A sheet of HfPt<sub>3</sub>Se<sub>4</sub>Te<sub>4</sub> (P3m1) (1 layer thick) was studied in r2SCAN+D3(BJ), where its energy of cleavage equals 0.42 J/m².

A sheet of SnGeSb<sub>4</sub>Te<sub>2</sub>Se<sub>6</sub> was studied in DFT-PBEsol, where its valence band maximum below the vacuum level equals 5.20 eV.

Within DFT (LDA), Janus PtSSe (P3m1) is found to have a mean magnitude of the group velocity on the Fermi surface of 4.043 10⁵ m/s.

Within DFT-PBE, a (100)-oriented FeYAsS surface (P4/nmm) (8.9-Å-thick slab) is found to have a net spin moment of 0.52 μB/atom.

Within DFT (LDA), a sheet of Hf<sub>2</sub>As<sub>2</sub>BrI (Pmm2) (2-layer slab) (remark: doubtful) is found to have a work function Φ of 5.34 eV.

Within rSCAN, a (110)-oriented CsCl-type cesium iodide surface (19.1-Å-thick slab) is found to have an electron affinity of 1.07 eV. Measurements on CsI (Pm-3m) find an electron affinity of 0.1 eV.

Within DFT (r2SCAN), IrCoAl2 (P4/mmm) is found to have a mean density of states in a window of roughly ±0.4 eV centred on E<sub>F</sub> of 0.224 states/eV per atom, a spin polarisation in the vicinity of the Fermi level of 38.76 % and a highest spin magnetic moment among all atomic sites of 0.618 Bohr magnetons.

Within PET-MAD-S 1.6 (machine-learned potential), a (10-10)-oriented Hg<sub>2</sub>SSe surface (P6<sub>3</sub>mc) (11.3-Å-thick slab) is found to have a specific surface energy of 0.23 J/m².

Within DFT-PBEsol, a (11-20)-oriented Ba<sub>2</sub>HF<sub>3</sub> surface (R3m) (8.7-Å-thick slab) is found to have a film thickness (nucleus to nucleus) of 6.695 Å and a shortest nearest-neighbor distance of 2.550 Å.

Within PET-OMAD-S (machine-learned potential), a (100)-oriented HfZrN surface (Pmn2<sub>1</sub>) (8.2-Å-thick slab) is found to have a specific surface energy of 2.25 J/m².

Within RPBE, a W dopant on a Mo site (site 2 of 2) in Mo<sub>3</sub>Ir (P4<sub>2</sub>/mmc) (doped at 1 in 24, biaxially strained by -1.2% in the (001) plane) is found to have a mean density of states in a window of roughly ±0.4 eV centred on E<sub>F</sub> of 1.045 states/eV per atom.

Within RPBE, a (110)-oriented TiCoCuAl surface (P4mm) (7.9-Å-thick slab) is found to have a work function Φ of 3.76 eV.

A neutral Lu antisite on the Rh site in B4LaLuRh6 (P6/mmm) (36-atom cell) was studied in DFT-PBE, where its mean density of states in a window of roughly ±0.4 eV centred on E<sub>F</sub> equals 0.392 states/eV per atom.

Within DFT-PBE, NaLi<sub>3</sub>H<sub>4</sub> (Pm-3m) is found to have a theoretical band gap of 3.47 eV.

Within MACE-MPA-0+D3(BJ) (machine-learned potential), SiGeC<sub>2</sub> (P31m) is found to have an atomic volume of 11.5 A^3/atom.

rock-salt TiN (Fm-3m) was studied in DFT-PBEsol, where its bulk modulus K equals 303 GPa. In the lab, it shows a bulk modulus of 318 GPa (rock-salt).